Simulation summary

We ran HISS on V_C near the SiO2/4H-SiC(1-100) interface (in 4H-SiC, 5.6 Å from interface 2, site coordinated by 4 Si) (remark: one site in one model; the same calculation in HSE06 missed its lab check) and found that its position of the +2/+1 charge transition level relative to the valence-band maximum of 4H-SiC is 1.90 eV, its position of the +1/0 charge transition level relative to the valence-band maximum of 4H-SiC is 2.07 eV, its position of the 0/-1 charge transition level relative to the valence-band maximum of 4H-SiC is 3.01 eV and its position of the -1/-2 charge transition level relative to the valence-band maximum of 4H-SiC is 3.21 eV.